Within rev-vdW-DF2, an ordered monolayer of the carboxylic acid C5H10O2 (R-COOH → RCOO* + ½ H2, R = butyl) on clean Ir(111) (3.93 molecules per nm², 1 per cell) (remark: not checked against measurements) is found to have a work function of the bare surface of 5.78 eV.